First-principles data

Task: estimate the rev-vdW-DF2 result for an ordered monolayer of the carboxylic acid C7HF5O2 (R-COOH → RCOO* + H*, R = pentafluorophenyl, H* on a surface anion) on bare monoclinic HfO2(-111) (3.44 molecules per nm², 3 per cell) (remark: this kind of calculation missed its lab check; such changes were mostly too negative).
Answer: change in work function on coating (the step in the vacuum level, with no band bending) -0.38 eV

Task: estimate the r²SCAN ΔSCF on HSE06 geometries result for an O atom (bonded to 2 Si at 1.67 Å with an angle of 158°; 1.3 Å from the defect's centre; 0.4 Å into the Si0.75Ge0.25 from the Si0.75Ge0.25/SiO2 interface at the channel's upper face) at a Si vacancy (charge -1; spin moment 1 μB; 1.7 Å into the Si0.75Ge0.25 from the Si0.75Ge0.25/SiO2 interface at the channel's upper face) in a stack of HfO2/SiO2 gate stack on Si0.75Ge0.25(001) biaxially strained to Si (remark: atoms' shifts narrowly missed their lab check; one small model of the interface; the alloy is an ordered stand-in; the mean of any spin-split line; atoms move off their sites).
Answer: core-level O 1s binding-energy shift (relative to the same atom without the defect) -0.44 eV

Q: What does rev-vdW-DF2 give for Ni in place of one Mo atom 5.2 Å below the Mo(111) surface (remark: this method missed its lab check on pure metals)?
A: The substitution energy (Ni taken from ferromagnetic solid Ni, Mo returned to solid Mo) is 0.99 eV.

Task: estimate the RPBE at r²SCAN's lattice result for the Sn_Ga-Si_As associate in zinc-blende GaAs (C3v-symmetric defect, net charge 0).
Answer: mean distance from Si to 3 Ga neighbours (for the defect's Si, 64-site cell, one k-point) 2.368 Å

Task: estimate the PBEsol (partly with r²SCAN force constants) + T-matrix and Boltzmann transport result for Zr_Mg in MgO [No. 225] (1 × 10²⁰ cm⁻³ defects in the +1 charge state, 1 unpaired electron each, excluding scattering by free carriers) (remark: the same calculation in r2SCAN missed its lab check on dopants that give free carriers; the defect's scattering is probably a little low; leaves out scattering by the defect's spin or reorientation; sensitive to a small gap between the defect's levels).
Answer: lattice thermal conductivity at 300 K (with only the defect's force-constant change) 43.8 W/(m K)

Q: What does PBE0-D3(BJ)//ωB97X-D3(BJ) give for the gas-phase ligand exchange TiH(CH3)Cp2 + SiH4 → TiH2Cp2 + SiH3CH3 (remark: not checked against measurements)?
A: The reaction enthalpy at 298 K is -29.5 kJ/mol.

Task: estimate the r²SCAN+rVV10 result for the etch step *Al + *OH + HI(g) → *Al-I + H2O(g) (HI turning OH into H2O) on AlN(0001), with OH on three in four of the top Al atoms and H2O on the rest (1.00 nm² cell) (remark: other bonds change too; the polar slab has an unscreened field; the surface is metastable, as it has a lower form).
Answer: zero-point correction to the reaction energy (from the separated reactants to the separated products) 0.06 eV

Task: estimate the LAK with a full core hole on r²SCAN geometries result for the O atom (of those within 4 Å) whose 1s level changes most at an O vacancy (charge +2) in amorphous In-Ga-O with In:Ga = 3:1 (remark: such values missed their lab check; a learned potential made the glass; some sites aren't minima in HSE06; some sites include a lasting rearrangement of the glass).
Answer: shift of the onset of the O K-edge absorption (relative to the same atom without the defect, mean over the 6 sites where it's bonded to 3 In) -0.48 eV, shift of the onset of the O K-edge absorption (relative to the same atom without the defect, mean over the 6 sites where it's bonded to 3 In and 1 Ga) -0.02 eV, shift of the onset of the O K-edge absorption (relative to the same atom without the defect, mean over the 8 sites where it's bonded to 4 In) -0.18 eV, shift of the centroid of the O K-edge absorption (relative to the same atom without the defect, mean over 35 sites) -0.11 eV, shift of the centroid of the O K-edge absorption (relative to the same atom without the defect, lowest of 35 sites) -0.67 eV and shift of the centroid of the O K-edge absorption (relative to the same atom without the defect, highest of 35 sites) 0.49 eV